formula & symmetry & system & method & remark & result \\
\hline
LaNbSi$_{3}$ & #194 & - & PBEsol & - & lowest zone-centre optic mode frequency (negative when imaginary) 92.72 cm^-1; phonon contribution to the basal-plane electrical resistivity at 300 K 60.08 μΩ cm; c-axis ρ$_{e}$-ph at 300 K 43.15 μΩ cm; electron-phonon coupling constant λ 0.552; electron mean free path (EMFP) at 300 K 4.859 nm \\
RbCsMgBrCl$_{3}$ & #107 & (001)-plane biaxial strain: +3% & PET-OMAD-S (machine-learned potential) & without LO-TO splitting & highest-frequency Γ mode without LO–TO splitting 292 cm^-1 \\
9R Cu & - & - & AM05 & - & density of states N(E) averaged over approximately E$_{F}$ ± 0.2 eV 0.304 states/eV per atom; mean Fermi speed 10.11 10⁵ m/s \\
Na$_{2}$InGaH$_{4}$ & #38 & uniaxial [001] strain of +2.4% & r2SCAN & - & lowest zone-centre optic mode frequency (negative when imaginary) -43.55 cm^-1 \\
Ba$_{2}$Cr$_{2}$OSe$_{2}$F$_{2}$ & #139 & - & r2SCAN & not the ground state & lowest zone-centre optic mode frequency (negative when imaginary) 59.12 cm^-1 \\
CsGaCdBr$_{6}$ & #149 & at the lattice parameters of CsScCdBr$_{6}$ & LDA & - & calculated bandgap 2.4 eV \\
ordered CdS$_{0.8}$Se$_{0.2}$ & #160 & - & HSE06 & - & lowest zone-centre optic mode frequency (negative when imaginary) 28.38 cm^-1 \\
TiNbWN$_{3}$ & #8 & - & PET-OMAD-S (machine-learned potential) & - & B$_{0}$ 309 GPa \\